Computed values

Within DFT-r2SCAN, an O atom (bonded to 2 In and 2 Zn; 3.97 Å from the defect) at an O vacancy with one H 4.2 Å away (charge +1; as H on metal; the missing O was bonded to 3 In and 1 Zn; the metals nearest to the vacant site are In at 2.0 Å, In at 2.3 Å, In at 2.5 Å, Zn at 2.6 Å and Zn at 2.6 Å) in amorphous In-Zn oxide (In:Zn = 1:1) (remark: such values missed their lab check; a learned potential made the glass) is found to have a ¹⁷O quadrupole coupling C_Q (eQV_zz/h) of 2.75 MHz and a quadrupolar asymmetry parameter ηQ of 0.54. Within DFT (LDA), ZrO2, tetragonal, S.G. P42/nmc (film constrained in plane to the (011) net of the polar phase, biaxially strained by +3%, in its own energetically favored orientation) (remark: the same calculation in r2SCAN+rVV10 missed its lab check; the tetragonal cell is distorted, and is tetragonal only on average) is found to have a film energy relative to the polar orthorhombic phase (Pca2_1) film of 32.9 meV per formula unit. Be at an Ir site in a-Ir45Ta55 (averaged over sites) was studied in PBEsol on r²SCAN geometries (remark: the same calculation in r2SCAN missed its lab check; a learned potential made the glass; only 2 sites gave a value; sites were chosen for an easy hop of the host's atom), where its vacancy-hop activation energy relative to Ir self-diffusion (migration barrier difference minus binding energy) equals 0.32 eV. Within PBEsol ΔSCF on r²SCAN+rVV10 geometries, a C atom (in C7H12HfNO; bonded to H, 2 C and Hf; one of 5 alike) of the adsorbed product of the step O-Hf(C5H5)(NMe2)2* + H2O → O-Hf(C5H5)(NMe2)(OH)* + HNMe2 (earlier: HfCp(NMe2)3 binds at O-H and loses NMe2 as HNMe2) on non-crystalline Ta2O5 carrying 4.7 OH per nm² of surface (surface coverage 0.79 nm⁻²) (remark: not checked against measurements; one small patch, and a learned potential made the glass; the surface is metastable, as it has a lower form; the product may have lower forms) is found to have a carbon 1s core-electron binding energy shift (ΔCEBE) relative to C bonded to H, 2 C and Hf in tris(dimethylamino)cyclopentadienyl hafnium vapor of -0.51 eV.